DFT-LDA run on Ga2AsSb (space group Cm), -1.5% [100] uniaxial strain (remark: doubtful: the gap is so narrow that the bands may be crossed or inverted) finished: theoretical lowest direct band-gap energy E_dir = 0.028 eV [experiment: unstrained GaAs0.5Sb0.5 (alloy, F-43m): band gap 0.81 eV]
HSE06 hybrid DFT run on In2RuFeSc2 (space group Amm2), +2.4% [100] uniaxial strain finished: first-shell Ru bond distance (max.) = 2.842 Å, mean transverse strain ε_trans = -0.697 %